DFT results

* Cs$_{2}$Os$_{4}$O$_{11}$N (P1), two solute atoms near each other: r2SCAN+SOC (remark: doubtful: it includes the strain energy of another functional's geometry) interaction energy of the pair (negative for attraction) 0.250 eV
* GaGe$_{8}$Si$_{3}$ (P1), two solute atoms near each other: PET-OMAD-S (machine-learned potential) interaction energy of the pair (negative for attraction) 0.315 eV
* Sr$_{3}$In$_{6}$PbAs$_{5}$ (P$\bar{6}$2m), middle impurity pair: r2SCAN (remark: doubtful) interaction energy of the pair (negative for attraction) -0.184 eV
* Si$_{7}$Sb (R$\bar{3}$m), pair in the far arrangement: GFN1-xTB (tight binding) interaction energy of the pair (negative for attraction) 0.298 eV
* Mg$_{7}$Ge$_{7}$C$_{2}$N$_{12}$ (P$\bar{1}$), two solute atoms near each other: PBEsol interaction energy of the pair (negative for attraction) -0.752 eV
* Si6ON7 (P1), close pair: PBEsol (remark: doubtful: it includes the strain energy of another functional's geometry) interaction energy of the pair (negative for attraction) -1.730 eV
* AlSi$_{5}$Ge$_{6}$ (P3m1), two solute atoms near each other: LDA (remark: doubtful) interaction energy of the pair (negative for attraction) 0.397 eV
* Si$_{6}$CN$_{7}$ (Pm), middle impurity pair: LDA (remark: doubtful: it includes the strain energy of another functional's geometry) interaction energy of the pair (negative for attraction) -0.151 eV
* Bi7Sb (Pm), middle pair: PBEsol (remark: doubtful: the cell, or its vacuum, may be too small for this result) interaction energy of the pair (negative for attraction) -0.008 eV
* Al7SnTe2Se2S4 (P3m1), close pair: PBE+D3(BJ) (remark: doubtful) interaction energy of the pair (negative for attraction) 0.530 eV
* In$_{3}$Al$_{6}$CN$_{8}$ (P1), middle impurity pair: PBE+D3(BJ) (remark: doubtful: it includes the strain energy of another functional's geometry) interaction energy of the pair (negative for attraction) -0.383 eV
* In$_{7}$Sb$_{7}$S$_{7}$P$_{2}$Te$_{12}$ (P1), middle impurity pair: CHGNet 0.3.0+D3(BJ) (machine-learned potential) (remark: doubtful: the cells may differ in a second way, such as a distortion that only some of them made, so their differences needn't come from the stated change) interaction energy of the pair (negative for attraction) 0.176 eV